Simulation summary

- Ni2HfSi2 (I4/mmm), Pb_Ni center, 25% Pb substitution: r2SCAN+SOC density of states within about 0.4 eV of the Fermi energy 0.326 states/eV per atom